[r2SCAN] Nb4W3Mo4 in C2/m, no. 12, (110) facet, 4.4 Å film: mean distance to the nearest neighbour = 2.558 Å, distance between the film's outermost nuclei = 3.536 Å, shortest distance between two atoms = 2.496 Å
[r2SCAN] Hf3IrAu2Al3 in P-62m, (10-10) surface, 11.6 Å film: mean distance to the nearest neighbour = 2.599 Å, distance between the film's outermost nuclei = 10.13 Å, shortest distance between two atoms = 2.531 Å
[r2SCAN] Co3AuSn2 in P-3m1, no. 164, (10-10) facet, 14.9 Å film: mean distance to the nearest neighbour = 2.614 Å, distance between the film's outermost nuclei = 14.14 Å, shortest distance between two atoms = 2.553 Å
[r2SCAN] MgLaAg2 in P6_3/mmc, no. 194, (11-20) facet, 9.6 Å film: mean distance to the nearest neighbour = 2.926 Å, distance between the film's outermost nuclei = 7.130 Å, shortest distance between two atoms = 2.836 Å